First-principles data

Calculations on a (100)-oriented surface of Pd7CuP2 (space group #139) (film thickness 7.8 Å) with r²SCAN+SOC yield a density of states within about 0.2 eV of the Fermi level of 0.496 states/eV per atom.